PBE+D3(BJ) gives CaHg2P2 (space group I4/mmm) an electronic density of states near the Fermi level (within about 0.2 eV) of 0.407 states/eV per atom.